According to hybrid DFT (HSE06), Er on In's site in cubic In2O3 (C2-symmetric In site, neutral) has an on-site force constant of Er (softest direction) of 15.0 eV/Å², an on-site force constant of Er (intermediate direction) of 17.8 eV/Å² and an on-site force constant of Er (stiffest direction) of 18.9 eV/Å². At the DFT-PBEsol level, an Er_Ga center in beta-Ga2O3 (octahedral Ga site, neutral) shows an on-site force constant of Er (softest direction) of 14.1 eV/Å², an on-site force constant of Er (intermediate direction) of 19.8 eV/Å² and an on-site force constant of Er (stiffest direction) of 22.8 eV/Å².